Computed values

monoclinic Zr3Ti4NiSi8 (Pm), V_Si^{×} center (site 4 of 8), relative to the pure elements, supercell of 32 atoms by DFT-PBEsol -> ΔE_f 2.84 eV
rhombohedral RbTlC2O6 (R-3), He_i^{×} center, relative to the pure elements, supercell of 40 atoms by DFT (LDA) (remark: doubtful: it includes the strain energy of another functional's geometry) -> ΔE_f 0.01 eV